Calculated properties

With PBE, we obtain for ScAlSi2O7 in C2, no. 5 (biaxially strained by -1.5% in the (100) plane) a calculated energy band gap of 4.5 eV.
Calculations on W2Ni in Fm-3m, no. 225 with PET-OMat-S (machine-learned potential) yield a V/N of 16 Å³/atom.